With LDA, we obtain for CoCuAl (space group Imma) an electronic DOS in a window of about ±0.2 eV centered on the Fermi energy of 0.700 states/eV per atom, a DOS spin polarization near E_F of -43.57 % and a largest local spin magnetic moment μ_spin of 0.850 Bohr magnetons. Calculations on Sn2GeTeSe3 (space group P1) (P1 ordering, 42% unlike pairs) with LDA yield an electronic DOS in a window of about ±0.4 eV centered on the Fermi energy of 0.360 states/eV per atom. With GGA-PBEsol, we obtain for Ni9AuSn2 (space group P-3m1) a lattice parameter a of 4.116 Å, a c lattice constant of 10.10 Å, a density of 10.79 g cm⁻³ and a ⟨d_NN⟩ of 2.506 Å. With r²SCAN, we obtain for TaTi3C2Ge2 (space group Pmm2) (-1.6% [001] uniaxial strain) an atomic volume of 14 Å^3/atom. With r²SCAN, we obtain for AlInB8P6Sb4 (space group Pm) (-1% uniaxial strain along [010]) an atomic volume of 16 Å^3/atom. With r2SCAN-L, we obtain for WMo11 (space group Immm) (+5.4% shear strain between [001] and [010]) an electronic DOS in a window of about ±0.4 eV centered on the Fermi energy of 0.640 states/eV per atom. With optPBE-vdW, we obtain for SrCoPdO6 (space group P-31m) (+2% uniaxial strain along [0001]) a largest local spin magnetic moment μ_spin of 1.100 Bohr magnetons. With GGA-PBEsol, we obtain for Li3BiO4 (space group I4/mmm) a ΔE_f of -1.6 eV/atom. Calculations on Ti2MoAl (space group P4/mmm) with r²SCAN yield an elastic Debye temperature θ_D of 439.2 K. Calculations on Pt2NiPdGe2 (space group P-4m2) with vdW-DF-C09 (remark: doubtful: it includes the strain energy of another functional's geometry) yield a ΔE_f of -0.3 eV/atom. With r2SCAN0, we obtain for InNiF3 (space group Pm-3m) a net spin moment of 0.0 μ_B/atom. With r²SCAN, we obtain for ZrIn2Ga (space group I4/mmm) a ΔE_f of -0.4 eV/atom. With r2SCANh, we obtain for C12H14N4O2 (space group P21/c) (6 GPa) a theoretical minimum direct energy gap of 4.032 eV. Calculations on PbBiSbTe4 (space group P21/m) with r2SCAN+rVV10 yield a density of 7.275 g cm⁻³, a ⟨d_NN⟩ of 3.081 Å, a lattice parameter a of 7.638 Å, a b-axis lattice constant of 4.408 Å, a c lattice constant of 14.44 Å and an interaxial angle β in the conventional cell of 100.1 degrees. With rVV10, we obtain for Ru2CoPt4Cu (space group P4/mmm) ((001) biaxial strain, ε_∥ = -1.5%, ε_⊥ = 0) a strain-induced change in total energy of 10.49 meV atom⁻¹ and a direction-averaged in-plane stress σ_ip (positive for tension) of -8.060 GPa. With r²SCAN, we obtain for LaPt4In (space group Cmmm) a ΔE_f of -0.9 eV/atom. Calculations on V3Cr5 (space group Im-3m) with GGA-PBEsol yield an atomic volume of 12 Å^3/atom. With r²SCAN, we obtain for ZnWN2 (space group P63mc) (20 GPa) (remark: doubtful: the gap is so narrow that the bands may be crossed or inverted) a theoretical band gap E_g of 0.1 eV. Calculations on NiTiSb2O8 (space group Cmmm) with r²SCAN yield a largest local spin magnetic moment μ_spin of 1.687 Bohr magnetons. With PBEsol+U, we obtain for ordered Sr0.5Ca0.5Ni2F6 (space group C2/m) (ε_biax = +2% in the (001) plane) a net spin moment of 0.4 μ_B/atom. With r²SCAN, we obtain for Ga4Se3S (space group P63mc) (+2.4% uniaxial strain along [1-100]) an electron effective mass of 0.17 mₑ. Calculations on VSn2PtSe8 (space group P-3m1) with LDA (remark: doubtful: it includes the strain energy of another functional's geometry) yield a ΔE_f of -0.4 eV/atom. With MACE-MPA-0 (machine-learned potential), we obtain for Ni4AuSn5 (space group P4/mmm) an atomic volume of 18 Å^3/atom. Calculations on K3SeO4F (space group P-43m) (same cell size and shape as K3TeO4F) with r²SCAN yield an electron effective mass of 0.62 mₑ.